crystal & space group & system & method & remark & result \\
\hline
amorphous gallium zinc oxide with an atomic Ga:Zn ratio of 2:1 & - & O atom (bonded to 4 Zn; to 3 Zn without the defect; 3.58 Å from the defect) at interstitial H (charge +1; as a hydroxyl; nearest metals Ga at 2.4 Å, Zn at 2.5 Å, Zn at 2.6 Å, Ga at 2.7 Å and Ga at 3.0 Å) & LAK on r²SCAN geometries & such values missed their lab check; a learned potential made the glass; includes a lasting rearrangement of the glass & nuclear quadrupole coupling constant C_Q of ¹⁷O 2.26 MHz \\
bixbyite In2O3 & Ia-3 & Ga on In's site next to Mo on In's site, charge +2, spin 1/2, on the In site with 6 O at a mean 2.19 Å and the In site with 6 O at a mean 2.19 Å, about C1 symmetry, nucleus: Mo with 6 O at 1.82 to 2.21 Å, part of the defect and with the most spin & HSE06 & not checked against measurements & ⁹⁵Mo quadrupolar coupling constant CQ -2.75 MHz; EFG asymmetry (Vxx − Vyy)/Vzz 0.32 \\
a free-standing (001) film of 6 cation layers cut from antipolar orthorhombic (Pbca) Hf0.5Zr0.5O2 & - & indexed on a 10.0 × 5.2 × 5.1 Å cell, Hf and Zr in alternate planes, bare, doped with 1 La for Hf and 1 interstitial H per 53 Å² cell, dopants in the outermost cation layer & PBEsol on r²SCAN+rVV10 geometries & not checked against measurements; includes a lasting rearrangement of the host & ΔE_sol (host + hexagonal La2O3 + H2O → doped host + monoclinic HfO2) -2.261 eV per La; doping-induced change in the vacuum level difference (dopant-side surface minus opposite surface) -0.43 eV \\
Al(CH3)3(a) → Al(CH3)2(a) + CH3(a) on Al-terminated Al3Ta(110) with 8.6 adsorbed CH3O per nm² & - & in-plane cell area 1.4 nm² & harmonic transition-state theory on optB88-vdW//rev-vdW-DF2 & the same calculation in rev-vdW-DF2 missed its lab check on clean surfaces' barriers; an adsorbed state may be short-lived; the layer has a lower arrangement that the search missed; the saddle has no imaginary mode on a rigid slab; the surface itself rearranges; the layer rearranges into a higher form than its reference, and a lower one may exist; getting through the layer probably has a higher barrier & log10 k_fwd (s⁻¹) at 200 °C -13.0; log10 k_fwd (s⁻¹) at 300 °C -9.3; log10 k_fwd (s⁻¹) at 400 °C -6.7 \\
NiSi2 & Fm-3m & vacancy-mediated Pd diffusion, substitutional on the Si site, paired with V_Si & r²SCAN & - & QB(Pd, TS) from Bader charge analysis -0.30 e; Pd magnetic moment at the saddle point 0 μ_B; relaxation volume at the saddle point -6.0 Å3; closest Pd-Ni contact in the saddle-point configuration 2.42 Å; closest Pd-Si contact in the saddle-point configuration 2.45 Å \\
zircon-type HfSiO4 & - & point defect Mn_{i} & DD-RSH-CAM & a lower state may be missing; this method missed its lab check on levels & PL FWHM (300 K, hole capture, initial charge +1) 0.69 eV \\
pristine molybdenum (110) substrate & - & Cl atom (in Cl3OW; bonded to W, and to 2 Mo of the surface) of reacted WOCl4 (split into Cl3OW (on Mo) and Cl (on Mo)), adsorbed at a surface density of 0.89 × 10¹⁴ per cm² & RPBE ΔSCF on r²SCAN+rVV10 geometries & not checked against measurements; other products may be lower & BE(Cl 2p3/2) + Φ(adsorbate-free surface) − BE(Cl 2p3/2, Cl bonded to W in WOCl4 gas) -1.68 eV \\
Si(100)-(2×1), with one OH and one H on each dimer, and every OH on the same side of the row & - & C atom (in a molecule with no bond to the surface; bonded to 3 H and C; one of 2 alike) of intact adsorbed acetone, coverage 0.85 per nm² & r²SCAN ΔSCF on r²SCAN+rVV10 geometries & the surface is metastable, as it has a lower form; at best metastable, as a reacted form is lower & C 1s BE (vs. E_vac of the adsorbate-free surface, one-point calibration to experiment) 290.84 eV \\
aqueous cleavage of the Ga-N bond of [Ga(OH)3-NH2]⁻ (a cluster model of GaN in an alkali) by F⁻ & - & explicit solvation by 3 further H2O, 1 mol dm⁻³ etchant, mechanism in which the metal first coordinates the new ligand & DLPNO-CCSD(T)/CBS//B3LYP-D4 plus ωB97M-V/SMD solvation & this method missed its lab check; continuum solvation is poor at so high a charge; includes the metal's uptake of water; the metal may hold too few waters & activation free energy from the separated reactants to the first transition state (Ga–F bond formation) at 25 °C 65.3 kJ mol⁻¹ \\
Rh atom dissolved interstitially in amorphous Hf2Si2O5N2 & - & charge +2 e, most stable site in each amorphous cell, cell-averaged & r²SCAN & this method missed its lab check; a learned potential made the glass & distance between Rh and the closest atom 2.08 Å \\
pristine palladium (111) substrate & - & surface Pd atom (bonded to 9 Pd, and to N of the adsorbate; 0.2 Å above the adsorbate-free surface's top heavy atom; one of 2 alike) beside intact adsorbed Hf(NMe2)4, adsorbed at a surface density of 0.95 × 10¹⁴ per cm² & r²SCAN ΔSCF on r²SCAN+rVV10 geometries & its lab check passed, but had no case like this & Pd 3d5/2 binding energy (referenced to the Fermi level, calibrated to one measured line) 335.75 eV; XPS chemical shift of Pd 3d5/2 from the substrate component 0.67 eV; initial-state Pd 3d5/2 chemical shift referenced to the substrate signal 0.51 eV; final-state contribution to the Pd 3d5/2 core-level shift relative to the substrate peak 0.16 eV \\
polar orthorhombic (Pca21) HfO2 with Ca on 6.25% of the cation sites and compensating vacancies on 3.12% of the O sites & - & (001) film at +2% biaxial strain, one quasi-random Hf30Ca2O62 cell, uniform polarization reversal with oxygen crossing the cation planes, through Pbcm & HSE06 on r²SCAN+rVV10 geometries & not checked against measurements & ΔEsw (switching barrier) 185.7 meV per formula unit \\
m-ZrO2 & - & F_{O}–Mg_{Zr} pair, lowest formation energy configuration for each q & DD-r²SCAN & not checked against measurements & min eig(Pij), elastic dipole tensor, q = -1, EF − E_VBM = 0 (positive for expansion) -4.7 eV; intermediate principal value of the force dipole tensor (elastic dipole, positive for dilation of the crystal) in the -1 charge state, EF at the valence band top 0.0 eV; highest principal component of the elastic dipole tensor, P_max (charge state -1, Fermi level at the valence band maximum, positive for expansion of the host) 3.2 eV \\
pristine tungsten (110) substrate & - & B atom (in B2H5; bonded to 4 H and B) of the adsorbed product of the step B2H6 → H* + B2H5* (B2H6 dissociates at its B-H bond), adsorbed at a surface density of 0.88 × 10¹⁴ per cm² & r²SCAN on r²SCAN+rVV10 geometries & the product may have lower forms & ground-state q_Bader(B) 1.76 e; Bader charge on B in the core-hole state, including the charge of the hole -0.28 e; extra electrons in the adsorbate's Bader volumes with the core hole relative to the ground state (overestimate of charge transfer) 0.81 \\
H2O2 adsorbed on PF3-precovered Ir(111) with 2.9 PF3 per nm² & - & in-plane cell area 1.03 nm² & rev-vdW-DF2 & - & d_min(O–Ir), adsorbate O to surface Ir 2.24 Å; d_max(O-H) within the adsorbate 1.00 Å; O–O bond length in the adsorbate 1.48 Å \\
non-crystalline In–Ga–Zn oxide with [In]:[Ga]:[Zn] = 5:1:3 & - & O atom (of a hydroxyl; neighbours In at 2.11 Å (which has 6 O), Zn at 2.13 Å (5 O); H at 1.008 Å; 1.01 Å from the defect) at interstitial H (charge +1; as a hydroxyl; nearest metals In at 2.5 Å, In at 2.6 Å, Zn at 2.6 Å, In at 2.7 Å and Zn at 2.7 Å) & LAK with a full core hole on r²SCAN geometries & such values missed their lab check; a learned potential made the glass & ΔE_onset (O K-edge XAS, relative to the same atom without the defect) 1.86 eV; O K-edge NEXAFS centroid shift referenced to the same atom without the defect 1.51 eV \\
α-cristobalite SiO2(101) with 4.9 single silanols per nm² & - & reaction O-H* + CoCp(CO)2 → O-Co(CO)2* + CpH (first ligand exchange), 1.63 nm² cell & r²SCAN+rVV10 & - & q_Bader of the reacting H atom at the TS 0.15 e; q_Bader of the reacting Co atom at the TS 0.76 e \\
amorphous In-Ga oxide (In:Ga = 2:1) & - & Ga atom (neighbours O at 1.82, 1.84 and 1.90 Å; H at 1.57 Å; nearest metal In at 3.04 Å; 1.57 Å from the defect) at an O vacancy holding one H (charge +1; as H on metal; the missing O was bonded to 2 In and 2 Ga; nearest metals In at 1.9 Å, Ga at 2.0 Å, In at 2.1 Å, Ga at 2.9 Å and Ga at 3.6 Å) & HSE06 ΔSCF on r²SCAN geometries & not checked against measurements; a learned potential made the glass; includes a lasting rearrangement of the glass; without the cell's charged background, about 0.2 eV higher per unit of positive charge & Ga 2p XPS binding energy shift vs. the mean over Ga atoms in the defect-free film -0.11 eV \\
Si dangling bond (backed by three N) with P in place of the Si near the interface of SiO2 on Si3N4 (model 2) & - & in the amorphous Si3N4, 2.3 Å away from interface 1 & HSE06 & one site in one model; not checked against measurements & passivation reaction energy (negative if exothermic) exchanging atoms with black P and Si (Fermi level at mid-gap of amorphous Si3N4) 0.19 eV \\
clean Ga-adatom GaN(0001)-(2×2) surface & - & reaction NH2N(CH3)2(g) → NH2* + N(CH3)2* (dissociative adsorption; NH2 goes to the Ga rest atom and N(CH3)2 to the Ga adatom) at an adatom and the nearest rest atom (bare Ga and bare Ga), A = 1.05 nm² per surface cell & r²SCAN+rVV10 & - & TS bond distance N-Ga, shorter of the two bonds formed in the reaction 2.03 Å; distance between N and Ga at the transition state, the longer of two bonds the reaction forms 2.08 Å; TS bond length of the N–N bond that is cleaved 1.83 Å; lower-bound estimate of the transition structure's imaginary frequency 858 cm⁻¹ \\
amorphous indium zinc oxide with an atomic In:Zn ratio of 2:1 & - & O atom (bonded to 4 In at 2.05 to 2.30 Å), quenched sample no. 3, free of defects & r²SCAN & such values missed their lab check; a learned potential made the glass & nuclear quadrupole coupling constant C_Q of ¹⁷O -3.89 MHz; electric-field-gradient (EFG) asymmetry η 0.74 \\
baddeleyite-type HfO2 & - & Ba_{Hf}–S_{O} pair, charge -2, on the O site with 3 Hf at 2.04 to 2.14 Å, atom: Hf with 6 O at 2.02 to 2.25 Å and 1 S at 2.44 Å, 2.4 Å from the defect & HSE06 ΔSCF on r²SCAN geometries & such values missed their lab check, which had only other elements; the frozen core may make Hf's shifts 10 to 20% too large & Hf 4f XPS chemical shift relative to the defect-free host -0.70 eV \\
cassiterite (SnO2) & - & point defect C_{O}, total magnetic moment 1 μB for q = +5 and 0 μB for q = +4, metastable configuration at q = +5 & r²SCAN & it has rearranged away from the named sites; one charge is never the lowest (negative U); the same atoms are lower as another defect; an unsure charge correction; one charge would lose its carrier to a band & configuration coordinate displacement ΔQ for the +5/+4 transition 4.22 amu^½ Å; largest single-atom relaxation between charge states +5 and +4 0.31 Å \\
amorphous gallium zinc oxide with an atomic Ga:Zn ratio of 1:5 & - & Zn atom (bonded to 4 O; 3.23 Å from the defect) at interstitial H (charge -1; as H on metal; nearest metals Zn at 1.7 Å, Zn at 1.7 Å, Ga at 2.9 Å, Zn at 3.2 Å and Zn at 3.2 Å) & LAK on r²SCAN geometries & such values missed their lab check; a learned potential made the glass; usually not the lowest form at this charge & QCC C_Q for Zn-67 -17.5 MHz \\